Computed values

| Crystal | Symmetry | System | Functional | Remark | Result |
|---|---|---|---|---|---|
| IrB | - | (100) slab, thickness ~8 Å, Co replacing the outermost Ir atoms | HSE06 hybrid DFT | - | net spin moment 0.25 μ_B/atom |
| RuIrCu2Al8 | C222 | neutral missing Cu atom (v_{Cu}) (next to 8 Al and 2 Ru), calculated in a cell of 36 atoms | HISS | - | DOS within ~0.4 eV of EF 0.291 states/eV per atom |
| RhTeBr | P3m1 | substitutional Mn on the Rh site (Mn_{Rh}), site fraction 1/9 | HSE06 hybrid DFT | doubtful | computed maximum bandgap in the neighbourhood of the Fermi energy 0.428 eV |
| (11-20)-oriented Tl2MnSnCl6 surface | R-3 | film thickness 7.4 Å | r2SCAN meta-GGA | not the ground state; doubtful: the result may have an error that comes from the set-up or the analysis | max. atomic spin moment ms 4.403 Bohr magnetons |
| CoCuSn4 | R-3m | (11-20) surface, 6.6 Å film | SevenNet-l3i5 (machine-learned potential) | - | specific surface energy 0.52 J/m2 |
| Mg3PdAu5Zn3 | Imm2 | - | SevenNet-0 (machine-learned potential) | doubtful: it relaxed to a cell whose proportions differ from the given one's by over 8% | K0 96 GPa |
| CuAg3TiTe4 | I222 | - | optB88-vdW | doubtful: it includes the strain energy of another functional's geometry | formation energy from the elements -0.11 eV/atom |
| FePt3Au2 | C2/m | - | EAM (force field) | - | speed of sound (shear waves, polycrystal) 1.617 km s⁻¹; Debye temperature from elastic constants 221.7 K |